Relaxed structures from a DFT study of the gas-phase abstraction Ir(EtCp)(CO)2 + H → Ir(cyclo[C(CH2CH2)CHCHCHCH])(CO)2 + H2

They can include metastable forms and fragments. Learned potentials proposed many of the starting structures.

The reactants' complex (9 C, 10 H, 1 Ir and 2 O atoms, doublet), relaxed in ωB97X-D3(BJ):
22
pbc="F F F"
Ir 0.054 -0.568 -1.261
C 0.693 2.299 1.301
H 0.453 3.3 1.69
H 0.914 2.391 0.226
H 1.611 1.959 1.806
C -0.468 1.336 1.539
H -1.39 1.736 1.089
H -0.67 1.257 2.622
C -0.243 -0.055 1.008
C 0.996 -0.72 0.829
H 1.981 -0.306 1.036
C 0.735 -2.047 0.32
H 1.482 -2.813 0.12
C -0.678 -2.206 0.24
H -1.199 -3.088 -0.13
C -1.282 -0.969 0.593
H -2.351 -0.763 0.627
C -0.495 0.983 -2.109
O -0.81 1.96 -2.618
C -0.329 -1.717 -2.874
O -0.429 -1.643 -4.031
H 1.425 -0.329 -2.021
